Computed values

| Compound | System | Theory | Remark | Result |
|---|---|---|---|---|
| orthorhombic Hf0.5Zr0.5O2(100) on amorphous SiO2 | added Al atom (bonded to 4 O at 1.77 to 1.83 Å; 1.7 Å into the orthorhombic Hf0.5Zr0.5O2 from the interface) at an O vacancy with 2 Al in place of Hf and Zr beside it (charge 0; 1.1 Å into the orthorhombic Hf0.5Zr0.5O2 from the interface) in a stack | PBEsol ΔSCF on HSE06 geometries | atoms' shifts narrowly missed their lab check; one small model of the interface; the alloy is an ordered stand-in | core-level Al 2p binding energy (from the valence band maximum of orthorhombic Hf0.5Zr0.5O2, calibrated to one measured line) 72.75 eV |
| amorphous Al2O3 between Mo(110) electrodes | Al atom (bonded to 4 O at 1.83 to 2.01 Å and 2 Mo at 2.80 to 3.14 Å; 2.4 Å into the amorphous Al2O3 from the electrode's outer plane) in a stack | LAK ΔSCF on r²SCAN geometries | atoms' shifts narrowly missed their lab check; one small model of the interface; the stack has a lower, rebuilt form; the oxide's binding energies are probably too high | Fermi-level-referenced Al 2p binding energy (calibrated with one measured line) 74.16 eV |